Computed values

When Lu-doped antipolar orthorhombic Pbca Hf₀.₅Zr₀.₅O₂ with 6.25% Lu on the cation sites and 1.56% charge-compensating O vacancies on the O sites (epitaxially strained to the (001) plane of the polar phase at +2% biaxial strain, in its own lowest-energy orientation, single Hf₁₅Zr₁₅Lu₂O₆₃ SQS) is calculated with r2SCAN+rVV10, the volume per cation is 34.16 Å3 and the (σ_xx + σ_yy)/2 with z along the plane normal, tensile positive is 6.8 GPa.

When HCOOH adsorbed on the MeCp-precovered Ru(0001) surface (1.9 MeCp/nm²) (lateral cell area: 1.59 nm²) is calculated with r2SCAN+rVV10//rev-vdW-DF2 (remark: the same calculation in rev-vdW-DF2 missed its lab check on clean surfaces; the clean surface's cell may differ in width), the ΔΔE_ads vs. clean surface (positive = weaker binding) is 0.04 eV.

When a Zn atom (bonded to 4 O; 3.74 Å from the defect) at two interstitial H from a split H2 (charge 0; as one H on metal and a hydroxyl; the metals nearest to either H are Zn at 1.7 Å, Zn at 1.8 Å, In at 2.7 Å, Zn at 2.7 Å and Zn at 2.7 Å) in amorphous In-Ga-Zn oxide (In:Ga:Zn = 5:1:6) is calculated with LAK on r2SCAN geometries (remark: such values missed their lab check; a learned potential made the glass), the ⁶⁷Zn NMR quadrupolar coupling parameter C_Q is 18.9 MHz.

When a Mo atom (in ClMoO2; bonded to 2 O and Cl, and to N and Ta of the surface) of the adsorbed product of the step MoO2Cl2 → MoO2Cl* + Cl* on bare, distorted (100) surface of cubic TaN (coverage = 0.65/nm2) is calculated with PBEsol ΔSCF on r2SCAN+rVV10 geometries (remark: not checked against measurements; the thin slab distorts; the surface is metastable, as it has a lower form; the program warned about the relaxation's electronic state; the slab is probably too thin, so it may be 0.4 eV off; the product may have lower forms; less sure for a transition metal in a compound), the E_B(Mo 3d5/2) + Φ(adsorbate-free surface) − E_B(Mo 3d5/2, Mo bonded to 2 O and 2 Cl in MoO₂Cl₂ gas) is -7.15 eV.

We ran LAK with a full core hole on r2SCAN geometries on an O atom (neighbours Ga at 1.83 Å (which has 4 O), Zn at 1.98 Å (4 O), In at 2.16 Å (5 O), Zn at 2.49 Å (5 O)) in amorphous InGaZnO4 of low density (5.53 g/cm³) (defect-free, quenched sample 6, 1 eV broadening, energy scale calibrated to ZnO's measured peak) (remark: not checked against measurements; a learned potential made the glass) and found that its O K-edge absorption intensity at the top of peak 1 of 2 (as a cross section) is 1.22 Mb and its X-ray absorption cross-section σ at the 2nd of 2 O K-edge peaks is 0.72 Mb.

When oxygen vacancy in amorphous In–Si–Zn–O (In:Si:Zn = 3:1:2) (site mean, E_F set to the CBM, μ = ½E(O₂)) is calculated with DD-PBE0 (remark: a learned potential made the glass; not checked against measurements; some of its traps are shallow in r2SCAN, and may ionise in a larger cell), the E^f (q = 0) is 3.49 eV.

When the point defect Zn_Y in cubic Y₂O₃ (6-fold O-coordinated Y site, mean distance 2.28 Å, total magnetic moment 3 μB for q = +2 and 2 μB for q = +1, metastable configuration for q = +2) is calculated with DD-r2SCAN (remark: the same atoms are lower as another defect), the generalized coordinate change ΔQ, charge states +2/+1 is 2.92 amu^½ Å and the max. atomic displacement, +2/+1 is 0.21 Å.

We ran ωB97M-V//r2SCAN+rVV10 on the ligand transfer F* + Zn(acac)2 → acac* + ZnF(acac), which hands acac to a top La atom (originally bonded to 9 F) on LaF₃ (0001) surface (A = 1.33 nm² per surface cell) (remark: r2SCAN+rVV10 missed its lab check on barriers; a higher saddle may lie on the way; a lower path may exist) and found that its intrinsic activation energy (relative to the adsorbed reactant) is 1.04 eV, its saddle-point energy relative to the separated reactants is -1.06 eV, its barrier for the reverse step, starting from the adsorbed products is 0.30 eV and its E_a,overall (largest rise from any state to a later one, incl. desorption) is 2.70 eV.

When the point defect Rh_Zr in monoclinic ZrO₂ (charge -3, atom: O with 2 Zr at 2.02 to 2.14 Å and 1 Rh at 2.09 Å, 2.1 Å from the defect) is calculated with r2SCAN meta-GGA, the net Bader charge on O in the ground state is -1.23 e and the O Bader charge variation ΔQ with respect to the perfect lattice is 0.07 e.

We ran rev-vdW-DF2 on the reaction Ni(CH2CHCH2)(Cp)* → Ni(CH2CHCH)(Cp)* + H* on Al-terminated NiAl(100) (remark: this method puts whole depositions too far uphill) and found that its ΔE_r (each adsorbed species calculated separately) is -0.39 eV.

We ran RPBE//rev-vdW-DF2 on the reaction Rh(acac)(cod)* → Rh(cyclo[CH2CH2CHCHCH2CHCHCH])(acac)* + H* on Rh(211) precovered with 7.9 O per nm² (1.78 nm² cell, acac: acetylacetonate, cod: 1,5-cyclooctadiene) (remark: the surface itself rearranges; the barrier may be too high, as the path starts above the reactants' lowest state; the reactant is unbound in this method, so this means little) and found that its activation energy (E_a) relative to the adsorbed reactant state is 1.41 eV.

When an O atom (bonded to 1 Si at 1.61 Å and 1 Hf at 2.01 Å with an angle of 141°; 0.1 Å into the amorphous SiO2 from the SiO2/HfO2 interface nearest the channel's lower face) in a stack of Si₀.₅Ge₀.₅(001) channel strained to Si with HfO₂/SiO₂ as gate dielectric is calculated with r2SCAN ΔSCF on HSE06 geometries (remark: atoms' shifts narrowly missed their lab check; one small model of the interface; the alloy is an ordered stand-in), the O 1s photoelectron peak shift in binding energy, zeroed at the mean line within the amorphous SiO₂ film on the channel's upper side is -1.40 eV.